Calculated properties

compound, space group, theory, result
Y2MnPt4As3, P-4m2, PBEsol+DMFT, largest long-lived d-shell local moment in the paramagnetic state 3.802 μ_B; max. instantaneous d moment 3.913 μ_B
RhPtNiGa, F-43m, PBEsol+DMFT, largest long-lived d-shell local moment in the paramagnetic state 0.626 μ_B; max. instantaneous d moment 1.177 μ_B; quasiparticle mass enhancement 2.179
V5RhIn2, P-4m2, PBEsol+DMFT, largest long-lived d-shell local moment in the paramagnetic state 0.366 μ_B; max. instantaneous d moment 2.001 μ_B; quasiparticle mass enhancement 1.386
MgCoSn2O6, R3, PBEsol+DMFT, largest long-lived d-shell local moment in the paramagnetic state 2.884 μ_B; max. instantaneous d moment 2.906 μ_B